With r²SCANh, we obtain for As2 Rb4 S5 [Cc] a computed Eg of 3.0 eV.

Calculations on LaAgZnAs2 [P2/m] with DFT-r2SCAN yield a mean atomic volume of 23 A^3/atom.

With DFT-r2SCAN, we obtain for a Ga1 Ni1 V6(211) slab [Pm3̄] a surface formation energy of 2.5 J m-2.

With DFT-r2SCAN, we obtain for Al3 Pt5 [Pbam] a net magnetic moment μ of 0.0 μB/atom.